Calculated properties

DD-PBE0 predicts that the molecular O2 interstitial defect in low-density a-InGaZnO4 (4.75 g/cc) (void-adjacent site, q = 0 geometry: triplet O2, no metal bond on one O, d(O–Zn) = 2.49 Å for the other, EF = E_CBM, referenced to gas-phase O2) (remark: a learned potential made the glass; not checked against measurements, and a related check on crystals missed; without dispersion; one site in one model) has a formation energy (charge 0) of -0.02 eV, a formation energy (charge -1) of -1.24 eV and a formation energy (charge -2) of -1.58 eV.
r²SCAN+rVV10 with HSE06 band edges gives an Al dopant on a Mo site in 2H-MoS2 (remark: a charge may not be stable; a lower state may be missing; this method missed its lab check) a transition level above valence band (-2/-3) of 1.42 eV and a transition level below conduction band (-2/-3) of 0.06 eV.
PBEsol (partly with r²SCAN force constants) + T-matrix and Boltzmann transport gives a Br dopant on an O site in α-Al2O3 (R-3c) (direction-averaged, q = +1, n_def = 1e20 cm⁻³, carrier-phonon scattering not included) (remark: the same calculation in r2SCAN missed its lab check on dopants that give free carriers; the defect's scattering is probably a little low) a lattice thermal conductivity at 300 K (with only the defect's force-constant change) of 30.2 W/(m K).
HSE06 on r²SCAN geometries predicts that an interstitial Co solute atom in organically modified silicate glass (SiCOH) with two methyl groups to every three Si (charge 0 e, most stable site in each amorphous cell, cell-averaged) (remark: not checked against measurements; the glass is a bond-switching model) has a solution energy (against a free Co atom) of -0.63 eV.
HSE gives Mg at an interstitial site in alpha-quartz SiO2 (P3221) (remark: a lower state may be missing; a further charge may be stable; this method missed its lab check) a highest stable charge of 2 e and a lowest stable charge of 0.00 e.
RPBE//rev-vdW-DF2 gives the surface reaction CH3CH* + O* ⟶ CH3C* + OH* on the Ni(111) slab an activation barrier from the separately adsorbed reactants of 1.11 eV.
r²SCAN+rVV10 predicts that wurtzite GaN alloyed with Sb at 16.7% of the cation sites (zero stress, one Ga40Sb8N48 special quasirandom structure (SQS)) has a mean Bader charge of Ga of 1.65 e, a mean Bader charge of Sb of 1.50 e and a mean Bader charge of N of -1.63 e.
r²SCAN-D4//ωB97X-D3(BJ) gives the gas-phase dissociative electron attachment e⁻ + SnCl2Br → SnCl2 + Br⁻ (remark: not checked against measurements) a thermochemical threshold energy at 0 K of -1.78 eV.
r²SCAN gives an O atom (bonded to 1 In and 3 Ga; 3.99 Å from the defect) at an O vacancy holding one H (charge +1; as H on metal; the missing O was bonded to 3 Ga; nearest metals Ga at 1.8 Å, Ga at 1.8 Å, Ga at 2.2 Å, Ga at 3.5 Å and Ga at 3.9 Å) in amorphous oxide of In and Ga in the atomic ratio 1:5 (remark: not checked against measurements; a learned potential made the glass; without the cell's charged background, about 0.2 eV higher per unit of positive charge; with the core hole its sign may differ) an initial-state O 1s binding-energy shift (relative to its element's mean in the defect-free film) of 0.25 eV and an initial-state O 1s binding-energy shift (relative to the same atom without the defect) of 0.06 eV.
HSE06-D3(BJ)//r²SCAN+rVV10 predicts that tetrakis(dimethylamido)hafnium adsorbed on a full inhibitor layer of acetic acid (bound by AcOH + OH* → C2H3O2* + H2O; 5.7 per nm²), less one molecule per cell, on Co native oxide surface model: wurtzite CoO(0001), 5.7 OH/nm², all bridging (1.40 nm² supercell) (remark: not checked against measurements) has a molecular adsorption energy (negative if bound) of -0.84 eV.
scalar-relativistic MP2 predicts that an isolated K⁰–Nb⁰ atom pair (lowest-lying state found, central collision (b = 0), energy in the centre-of-mass frame) (remark: not checked against measurements) has a distance of closest approach (at 10 eV) of 1.641 Å, a distance of closest approach (at 30 eV) of 1.364 Å, a distance of closest approach (at 100 eV) of 1.061 Å, a distance of closest approach (at 300 eV) of 0.812 Å, a distance of closest approach (at 1000 eV) of 0.561 Å and a distance of closest approach (at 3000 eV) of 0.384 Å.
r²SCAN+SOC + Boltzmann transport with a constant mean free path predicts that LiIrAl2 (Fm-3m) (r²SCAN geometry) (remark: the same calculation in r2SCAN missed its lab check) has an ordinary weak-field Hall coefficient at 295 K (negative if electron-like) of 0.459 ×10⁻¹⁰ m³/C.
r²SCAN+rVV10 gives the reaction EtSH → SEt* + H* (by S-H scission; EtSH = ethanethiol) on amorphous HfO2 with 6.7 OH/nm² (1.19 nm² supercell) (remark: this method missed its lab check on barriers; one patch of a glass that a learned potential made; other bonds change too) an activation barrier (from the adsorbed state) of 0.37 eV and a transition-state energy (relative to the separated reactants) of -0.59 eV.
harmonic transition-state theory on optB88-vdW//rev-vdW-DF2 gives the transfer of one Si atom from adsorbed SiC(CH3)(NCH3)2 to the Ir(111) surface to leave adsorbed Me-amd (Me-amd: N,N'-dimethylacetamidinate) (remark: the same calculation in rev-vdW-DF2 missed its lab check on barriers; no saddle was found on the path) a log10 of the backward rate constant in s⁻¹ (300 °C, per site at unit coverages) of -12.4.
ωB97M-V//ωB97X-D3(BJ) predicts that the gas-phase dissociative ionization e⁻ + Me2SO → CH3S(O)CH2 + H⁺ + 2 e⁻ (parent molecule: dimethyl sulfoxide) (remark: not checked against measurements) has a thermochemical threshold energy at 0 K of 17.78 eV.
RPBE on rescaled PBEsol geometries predicts that the [0-11] step (for a miscut toward (100)) on the (211) surface of Mo (Im-3m) (one atomic layer in height, derived from (311) without reconstruction, steps separated by terraces of width 7.2 Å) (remark: the same calculation in r2SCAN+rVV10 missed its lab check; depends on the convention for the terraces' area, here their perpendicular projection) has a step formation energy per period of 396 meV and a step formation energy per length of 88.2 meV/Å.
harmonic transition-state theory on optB88-vdW//rev-vdW-DF2 predicts that the reaction MoBr4* + SiCl3* → MoBr3* + SiBrCl3* on Mo/Si-terminated tetragonal MoSi2(110) (remark: the same calculation in rev-vdW-DF2 missed its lab check on barriers; close to its periodic image, so may depend on the cell's size; a much lower path may exist) has a log10 of the forward rate constant in s⁻¹ (200 °C, per site at unit coverages) of -1.5, a log10 of the forward rate constant in s⁻¹ (300 °C, per site at unit coverages) of 1.0, a log10 of the forward rate constant in s⁻¹ (400 °C, per site at unit coverages) of 2.7 and a log10 of the backward rate constant in s⁻¹ (300 °C, per site at unit coverages) of 7.0.
HSE gives a Ti dopant on a Si site in 4H-SiC (4H, Si(k) site, neutral charge state) (remark: from a small supercell, whose images affect the defect strongly) an on-site force constant of Ti (softest direction) of 21.4 eV/Å², an on-site force constant of Ti (intermediate direction) of 26.2 eV/Å² and an on-site force constant of Ti (stiffest direction) of 26.2 eV/Å².
r²SCAN gives an O atom (bonded to 3 In and 1 Ga; to 2 In and 1 Ga without the defect; 3.02 Å from the defect) at interstitial H (charge -1; as a hydroxyl; nearest metals In at 2.8 Å, In at 2.8 Å, In at 2.9 Å, In at 3.0 Å and In at 3.1 Å) in amorphous phase of In-Ga-Zn-O with 2:1:1 cation stoichiometry (remark: such values missed their lab check; a learned potential made the glass; it may ionize in a larger cell; metals trap two of the electrons, and in HSE06 such forms are almost never as stable as charge +1; includes a lasting rearrangement of the glass) a quadrupole coupling C_Q of ¹⁷O of -3.78 MHz and a field-gradient asymmetry η of 0.58.
r²SCAN+rVV10 predicts that BH3 adsorbed on a β-Si3N4(0001) surface terminated with 6.0 NH2 nm⁻² and 6.0 NH nm⁻² (adsorbed without dissociation, 0.67/nm²) has a shortest bond from adsorbate B to surface N of 1.63 Å and a largest change in B-H bond length on adsorption of 0.028 Å.
ωB97X-D3(BJ) predicts that the gas-phase reaction Al(CH3)3 + HOSiH2OSiH2OH → Al(OSiH2OSiH2OH)(CH3)2 + CH4 (second reactant: a molecular model of a pair of neighbouring silanols; surface modeled: silica) has a Al-C distance (reacting bond in the first reactant) of 1.96 Å, a Al-C Mayer bond order (reacting bond in the first reactant) of 1.05, a Hirshfeld charge on the Al in the first reactant of 0.59 e, a H-O distance (shorter reacting bond in the second reactant) of 0.96 Å, a H-O Mayer bond order (shorter reacting bond in the second reactant) of 0.94 and a H-O distance (longer reacting bond in the second reactant) of 0.97 Å.
r²SCAN+rVV10//rev-vdW-DF2 predicts that NH adsorbed on Mo/N-terminated β-Mo2N(001) (remark: the same calculation in rev-vdW-DF2 missed its lab check) has a formation energy (against NH3(g) and H2(g)) of -0.77 eV.
LAK on r²SCAN geometries gives a Ga atom (bonded to 4 O at 1.82 to 1.90 Å) in amorphous phase of In-Ga-Zn-O with 1:1:2 cation stoichiometry (defect-free quenched configuration #6) (remark: such values missed their lab check; a learned potential made the glass) a quadrupole coupling C_Q of ⁷¹Ga of -23.1 MHz.
HSE predicts that ordinary Si–O bond in the vicinity of the interface of amorphous SiO2 on amorphous InGaZnO4 (0.4 Å into the amorphous InGaZnO4 from interface 1, total charge 0, reaction: Si-O + H2 → Si-H + H-O) (remark: one path at one site in one model; not checked against measurements) has an energy of the initial state relative to the neutral site alone and H2 in the gas of 1.07 eV, an energy of the transition state relative to the neutral site alone and H2 in the gas of 2.78 eV and an energy of the final state relative to the neutral site alone and H2 in the gas of 0.95 eV.